Computed values

According to DFT (r2SCAN), Rb3YF6 (No. 148) has a net magnetization of 0.0 μ_B/atom.
At the DFT (r2SCAN) level, CdSn2P2 (I41/amd) shows a net magnetization of 0.0 μ_B/atom.
At the DFT (r2SCAN) level, Y5InGe2 (No. 63) shows a net magnetization of 0.0 μ_B/atom.
At the DFT (r2SCAN) level, MoReSi4 (No. 123) shows a net magnetization of 0.0 μ_B/atom.
At the r2SCAN+U level, caesium lithium molybdate (No. 143) shows a net magnetization of 0.0 μ_B/atom.
According to r2SCAN+rVV10, CsCd4As2I3 (No. 115) has a net magnetization of 0.0 μ_B/atom.
According to hybrid DFT (HSE06), defect chalcopyrite cadmium gallium sulfide has a net magnetization of 0.0 μ_B/atom.
According to DFT (r2SCAN), Ag5Sn (R32) has a net magnetization of 0.0 μ_B/atom.
At the r2SCAN+rVV10 level, Rb2CeCl6 (No. 225) shows a net magnetization of 0.0 μ_B/atom.
At the r2SCAN+rVV10 level, Sn2MoS2 (No. 187) shows a net magnetization of 0.0 μ_B/atom.
According to r2SCAN+rVV10, Cs2IrInH6 (Fm-3m) has a net magnetization of 0.0 μ_B/atom.
At the r2SCAN+rVV10 level, Y3MgN (No. 74) shows a net magnetization of 0.0 μ_B/atom.
According to DFT (r2SCAN), Ta3B2 (P4/mbm) has a net magnetization of 0.0 μ_B/atom.
According to DFT (r2SCAN), K5CdP2 (No. 164) has a net magnetization of 0.0 μ_B/atom.
At the DFT (PBE) level, florenskyite (TiFeP) shows a net magnetization of 0.0 μ_B/atom.
At the DFT (r2SCAN) level, CaZnPF (R-3m) shows a net magnetization of 0.0 μ_B/atom.
At the r2SCAN+rVV10 level, K2BrCl5 (No. 11) shows a net magnetization of 0.0 μ_B/atom.
At the DFT (r2SCAN) level, YThP2 (Pmmn) shows a net magnetization of 0.0 μ_B/atom.
At the DFT (r2SCAN) level, Cu3Si5P8 (No. 81) shows a net magnetization of 0.0 μ_B/atom.
According to DFT (PBEsol), BaMo6S8 (R-3) has a net magnetization of 0.0 μ_B/atom.
At the DFT (r2SCAN) level, silicon(IV) sulfide (No. 115) shows a net magnetization of 0.0 μ_B/atom.
At the rev-vdW-DF2 level, In2ZrCl6 (No. 225) shows a net magnetization of 0.0 μ_B/atom.
At the DFT (r2SCAN) level, Hf2NiH2 (No. 139) (remark: the magnetic order is undecided) shows a net magnetization of 0.0 μ_B/atom.
At the DFT (r2SCAN) level, SrRh4Ga6 (No. 187) shows a net magnetization of 0.0 μ_B/atom.
According to r2SCAN+rVV10, AgCaO2 (No. 67) has a net magnetization of 0.0 μ_B/atom.
At the DFT (r2SCAN) level, Li2CaMg3 (No. 191) shows a net magnetization of 0.0 μ_B/atom.
According to hybrid DFT (HSE06), CuPt-type InGaP2 has a net magnetization of 0.0 μ_B/atom.
According to DFT (r2SCAN), KBeVO4 (No. 82) has a net magnetization of 0.0 μ_B/atom.
At the r2SCAN+rVV10 level, CsSnIBr2 (No. 127) shows a net magnetization of 0.0 μ_B/atom.
At the DFT (r2SCAN) level, Hg2Nb2O6Se (No. 5) shows a net magnetization of 0.0 μ_B/atom.
At the r2SCAN+rVV10 level, Al(SCN)S (No. 31) shows a net magnetization of 0.0 μ_B/atom.
At the DFT (r2SCAN) level, Li2Zn3SiAs4 (No. 121) shows a net magnetization of 0.0 μ_B/atom.